Simulation summary

[r2SCAN] V2Ti2O7 in C2/m, monoclinic, Fe-on-Ti substitution, 1 in 6: net spin moment of the cell = 16 μB, largest spin moment on one atom = 3.767 μB
[AM05] Ta2Si in I4/mcm, tetragonal, Zn-on-Si substitution, 1 in 8 (remark: doubtful: it includes the strain energy of another functional's geometry): substitution energy = 1.7 eV
[PBEsol] Zr5RuFe4 in P4/mmm, tetragonal, (110) face, 8.9 Å film: surface energy = 2.2 J/m2
[r2SCAN] Ti4Co3 in P6_3/m, hexagonal, (0001) face, 4.2 Å film: work function = 3.2 eV
[LDA] Ag2La4HgSn in Pmmm, orthorhombic: energy of formation = -0.5 eV/atom
[PBEsol] Fr2Se, thin (110)-oriented layer, about 15 Å thick: electron affinity = 1.9 eV
[HSE06] NiGaSnSiO6 in R3 (remark: doubtful: the run may have ended in a false, metastable or unconverged electronic or spin state): largest spin moment on one atom = 1.715 μB
[r2SCAN] Zr2RuGe2 in P4/mbm, tetragonal: lattice constant a = 6.474 Å, lattice constant c = 4.168 Å, density = 8.151 g/cm³, mean distance to the nearest neighbour = 2.590 Å, shortest distance between two atoms = 2.508 Å
[PBEsol] AgZnGa in P3m1, trigonal: volume = 16 Å³/atom
[PBEsol] PtCu6 in I4/mmm, neutral C interstitial, 35-atom cell: density of states within about 0.4 eV of the Fermi level = 0.304 states/eV per atom
[vdW-DF3-opt2] ZrSSe in P2/m, monoclinic, ultrathin sheet, 3 layers: ionization energy = 6.0 eV
[HSE06] B19 TiPd, (100) face, 11.3 Å film: work function = 4.0 eV
[HSE06] Ga3Al3P5Sb in P3m1, trigonal: calculated widest gap near the Fermi level = 0.445 eV, calculated gap between filled and empty levels = 0.445 eV
[LDA] CaH2PbO2Br2 in Cm, monoclinic, (010) face, 5.8 Å film: calculated band gap = 3.1 eV
[PBEsol] La2Pd4InAl in P-3m1, trigonal: lowest optical phonon at the zone centre (negative if imaginary) = 55.50 cm⁻¹
[r2SCAN+D3(BJ)-ATM] Ag3GeS4 in Pmn2_1, orthorhombic, neutral Ge-site vacancy, 32-atom cell, from the pure elements (remark: doubtful: it includes the strain energy of another functional's geometry): defect formation energy = 2.0 eV